Calculated properties

- γ-InSe (R3m) with 3.12 at.% of the Se sublattice occupied by As (5.3×10^20 cm^-3), bulk layered crystal, periodic neutral dopants, site beside 3 In (lower half of its layer, along z), undoped r2SCAN+rVV10 lattice, site symmetry 3m, no SOC: LAK on r²SCAN+rVV10 geometries (remark: not checked against measurements; another form is close in energy, and other methods may prefer it) shift of the valence band edge on doping (aligned at the host's cores) 0.147 eV, spectral weight kept by the valence band edge 89 %, share of the valence band edge on As 8.6 %, shift of the conduction band edge on doping (aligned at the host's cores) 0.057 eV, spectral weight kept by the conduction band edge 99 %, share of the conduction band edge on As 1.1 %
- SiH<sub>3</sub>F + H<sub>2</sub> → SiH<sub>4</sub> + HF protolysis transition state in the gas phase, on the singlet potential energy surface: ωB97X-D3(BJ) H-F distance (forming bond) 1.21 Å, H-F Mayer bond order (forming bond) 0.35